DFT results

ordered AlP0.5As0.5 [R3m], neutral arsenic on the phosphorus site (site 3 of 4), calculated in a cell of 48 atoms by PBE0 => theoretical largest spacing between adjacent energy levels near the Fermi level 2.703 eV, theoretical E_LUMO − E_HOMO 2.703 eV
Br6CsMnSc [P312], chlorine substitutional on bromine, x_Cl = 16.7% by r2SCAN0 => theoretical largest spacing between adjacent energy levels near the Fermi level 5.268 eV, theoretical E_LUMO − E_HOMO 5.268 eV, total spin magnetic moment of the cell 5 μB, largest local magnetic moment (spin contribution) 4.612 μB
Cd5Hg3Se6Te2 [P1], neutral selenium vacancy defect (site 1 of 6), calculated in a cell of 32 atoms by B1WC => theoretical largest spacing between adjacent energy levels near the Fermi level 1.341 eV, theoretical E_LUMO − E_HOMO 1.341 eV
MgS4SnTl2 [I-42m], antimony substitutional on tin, sublattice concentration 1/4 by evGW@r2SCAN => theoretical largest spacing between adjacent energy levels near the Fermi level 0.863 eV, theoretical E_LUMO − E_HOMO 0.730 eV
Cd2S5SeZn4 [Cm], neutral selenium self-interstitial, calculated in a cell of 36 atoms by DFT-PBEsol => theoretical largest spacing between adjacent energy levels near the Fermi level 1.133 eV, theoretical E_LUMO − E_HOMO 1.133 eV
Cd3S2Se4Zn3 [Cm], chlorine substitutional on sulfur (site 2 of 2), sublattice concentration 1/6 by BEEF-vdW => theoretical largest spacing between adjacent energy levels near the Fermi level 0.973 eV, theoretical E_LUMO − E_HOMO 0.000 eV
Cd3Se2Te [Fdd2] by r2SCANh => theoretical largest spacing between adjacent energy levels near the Fermi level 1.524 eV, theoretical E_LUMO − E_HOMO 1.524 eV
HgLi2SnTe4 [I-42m], cadmium substitutional on mercury, sublattice concentration 1/4 by DFT-HSE06 => theoretical largest spacing between adjacent energy levels near the Fermi level 1.311 eV, theoretical E_LUMO − E_HOMO 1.311 eV
Cu2KSe4Ta [Pm] by DFT-PBEsol (remark: doubtful: it relaxed to a cell whose proportions differ from the given one's by over 8%) => theoretical largest spacing between adjacent energy levels near the Fermi level 1.608 eV, theoretical E_LUMO − E_HOMO 1.608 eV
Ba3ClInSe4 [I4/mcm] by DD-PBE0 => theoretical largest spacing between adjacent energy levels near the Fermi level 3.575 eV, theoretical E_LUMO − E_HOMO 3.575 eV
O6Ta2Zn [P4_2/mnm], nickel substitutional on zinc, sublattice concentration 1/4 by DFT-HSE06 => theoretical largest spacing between adjacent energy levels near the Fermi level 4.450 eV, theoretical E_LUMO − E_HOMO 4.450 eV, total spin magnetic moment of the cell 2 μB, largest local magnetic moment (spin contribution) 1.762 μB; vs experiment: undoped O6Ta2Zn (Pbcn): band gap 4.36 eV
TiGeO4 [Pmmm], N substituting for O (next to 3 Ge), 12.5% N by DFT-PBEsol => theoretical largest spacing between adjacent energy levels near the Fermi level 0.657 eV, theoretical E_LUMO − E_HOMO 0.657 eV
Ba3NaO6Ta [R-3c], hafnium substitutional on tantalum, sublattice concentration 1/4 by DFT-HSE06 => theoretical largest spacing between adjacent energy levels near the Fermi level 4.793 eV, theoretical E_LUMO − E_HOMO 0.000 eV, total spin magnetic moment of the cell 1 μB, largest local magnetic moment (spin contribution) 0.136 μB
Ga2GeMg3O8 [Cm] by HISS => theoretical largest spacing between adjacent energy levels near the Fermi level 5.027 eV, theoretical E_LUMO − E_HOMO 5.027 eV
As2GaIn5P4 [P3m1], neutral oxygen interstitial, calculated in a cell of 36 atoms by TASK => theoretical largest spacing between adjacent energy levels near the Fermi level 1.417 eV, theoretical E_LUMO − E_HOMO 1.417 eV
In3Al3NP5 [P3m1] by PBE0 => theoretical largest spacing between adjacent energy levels near the Fermi level 0.938 eV, theoretical E_LUMO − E_HOMO 0.938 eV
Ag3C6CdKN6 [P312] by PBE0 => theoretical largest spacing between adjacent energy levels near the Fermi level 4.715 eV, theoretical E_LUMO − E_HOMO 4.715 eV
S3Sb2Sc2Se3 [R3m] by r2SCAN+rVV10 => theoretical largest spacing between adjacent energy levels near the Fermi level 1.476 eV, theoretical E_LUMO − E_HOMO 1.476 eV
stibnite S3Sb2 [Pnma], vanadium substitutional on antimony (3-fold site), x_V = 12.5% by DD-r2SCANH => theoretical largest spacing between adjacent energy levels near the Fermi level 1.192 eV, theoretical E_LUMO − E_HOMO 1.192 eV, total spin magnetic moment of the cell 2 μB, largest local magnetic moment (spin contribution) 1.894 μB; vs experiment: undoped S3Sb2 (Pnma): band gap 1.7 eV (0 K)
Cd5Zn5S8Te2 [P1], In substituting for Cd (site 5 of 5), 1 in 10 by DFT (LDA) => theoretical largest spacing between adjacent energy levels near the Fermi level 0.254 eV, theoretical E_LUMO − E_HOMO 0.000 eV
Mg2TiO4 [P4122], W substituting for Ti, 1 in 4 by DFT-HSE06 => theoretical largest spacing between adjacent energy levels near the Fermi level 3.262 eV, theoretical E_LUMO − E_HOMO 1.544 eV, total spin magnetic moment of the cell 2 μB, largest local magnetic moment (spin contribution) 1.359 μB
Al2In3N8Sc3 [P3m1], zinc substitutional on aluminum (site 2 of 2), sublattice concentration 1/4 by DFT-HSE06 => theoretical largest spacing between adjacent energy levels near the Fermi level 1.697 eV, theoretical E_LUMO − E_HOMO 0.186 eV, total spin magnetic moment of the cell 1 μB, largest local magnetic moment (spin contribution) 0.351 μB
C2Mg [P4_2/mnm] by HSEsol => theoretical largest spacing between adjacent energy levels near the Fermi level 3.613 eV, theoretical E_LUMO − E_HOMO 3.613 eV
H6KMg2Rb [P4/mmm], sodium substitutional on potassium, sublattice concentration 1/4 by DD-r2SCANH => theoretical largest spacing between adjacent energy levels near the Fermi level 4.837 eV, theoretical E_LUMO − E_HOMO 4.837 eV
K3Po2Se2Ta [Fmm2] by DFT-HSE06 => theoretical largest spacing between adjacent energy levels near the Fermi level 1.995 eV, theoretical E_LUMO − E_HOMO 1.995 eV
F5K2NaOTi [I4mm] by DFT-HSE06 => theoretical largest spacing between adjacent energy levels near the Fermi level 6.108 eV, theoretical E_LUMO − E_HOMO 6.108 eV
ordered InSe0.75S0.25, gallium substitutional on indium (site 1 of 4) in a sheet, x_Ga = 12.5% by HSEsol+SOC => theoretical largest spacing between adjacent energy levels near the Fermi level 2.248 eV, theoretical E_LUMO − E_HOMO 2.248 eV
ordered Sn0.125Ge0.625Si0.25 [I-4], lead substitutional on tin, sublattice concentration 1/5 by DD-RSH-CAM+SOC => theoretical largest spacing between adjacent energy levels near the Fermi level 0.543 eV, theoretical E_LUMO − E_HOMO 0.543 eV
Al3O12Sc2Y3 garnet, neutral yttrium on the scandium site, calculated in a cell of 80 atoms by DFT-HSE06 => theoretical largest spacing between adjacent energy levels near the Fermi level 6.051 eV, theoretical E_LUMO − E_HOMO 6.051 eV; vs experiment: undoped Al3O12Sc2Y3 (garnet, Ia-3d): band gap 6.0 eV (298 K)
Ra2CuInO4 [P4/mmm] by DFT-HSE06 => theoretical largest spacing between adjacent energy levels near the Fermi level 2.733 eV, theoretical E_LUMO − E_HOMO 2.733 eV
Al3Ga4P3Sb4 [Cm] by DFT-HSE06 => theoretical largest spacing between adjacent energy levels near the Fermi level 0.209 eV, theoretical E_LUMO − E_HOMO 0.209 eV
Ag2CdGeSe2Te2 [C2], Zn substituting for Ag, 1 in 8 by DFT-HSE06 => theoretical largest spacing between adjacent energy levels near the Fermi level 0.519 eV, theoretical E_LUMO − E_HOMO 0.000 eV